Computed values

We ran r2SCAN+rVV10 on layered hexagonal (held flat) GaN with compensating vacancies on 4.17% of the cation sites and compensating vacancies on 4.17% of the N sites (no external stress, supercell composition Ga46N46) and found that its effective coordination number around Ga is 3.6, its average length of bonds to Ga is 1.940 Å, its effective coordination number around N is 3.6 and its average length of bonds to N is 1.940 Å.

We ran r2SCAN+rVV10 on lutetium-doped wurtzite GaN (16.7% of cation sites) (zero stress, one Ga40Lu8N48 special quasirandom structure (SQS)) and found that its effective coordination number around Ga is 4.0, its average length of bonds to Ga is 1.956 Å, its effective coordination number around Lu is 4.0, its average length of bonds to Lu is 2.156 Å, its effective coordination number around N is 3.8 and its average length of bonds to N is 1.975 Å.